Calculated properties

Compound, Case, Method, Remark, Core-level C 1s binding-energy shift (relative to C bonded to 3 H and O in gaseous SiPh(OMe)3) [eV]
amorphous SiO2 with 4.1 OH per nm², "C atom (in C7H8OSi; bonded to 3 H and O) of the adsorbed product of the step O-H* + O-SiPh(OMe)2* → (O)2SiPh(OMe)* + MeOH (earlier: SiPh(OMe)3 binds at O-H and loses OMe as MeOH), coverage 0.69 per nm²", PBEsol ΔSCF on r2SCAN+rVV10 geometries, "not checked against measurements; one small patch, and a learned potential made the glass; the surface is metastable, as it has a lower form; the product may have lower forms", 0.09